Simulation summary

Q: What does ωB97M-V//r²SCAN+rVV10 give for the reaction Sc* + 3 F* + CH4(g) → Sc vacancy + ScF2(CH3)(g) + HF(g) at a top Sc atom (originally bonded to 6 F) on hexacoordinate site on the (100) face of ScF3 (1.62 nm² surface cell) (remark: r2SCAN+rVV10 missed its lab check on which materials etch; includes a rearrangement of the surface; the vacancy's form may be peculiar to r2SCAN+rVV10)?
A: The overall reaction energy per atom removed is 7.16 eV.

Q: What does rev-vdW-DF2//r²SCAN+rVV10 give for the reaction Y* + 3 F* + CH4(g) → Y vacancy + YF2(CH3)(g) + HF(g) at a top Y atom (originally bonded to 8 F) on YF3(010) (1.66 nm² cell) (remark: r2SCAN+rVV10 missed its lab check on which materials etch)?
A: The overall reaction energy per atom removed is 8.27 eV.